{"formula": "Na3Th(PO4)(P2O7)", "sg": "P-1", "xc": "r2SCAN, of the electrons alone, at long wavelengths", "refractive index n": 1.653, "birefringence δ": 0.026}
{"formula": "Mg7Bi", "sg": "P-6m2, #187", "xc": "r2SCAN", "mass per unit volume [g cm⁻³]": 3.37, "energy above the lowest-energy combination of other phases [meV atom⁻¹]": 67, "cohesive energy [eV atom⁻¹]": 1.82, "DOS(E_F) [per eV per atom]": 0.38}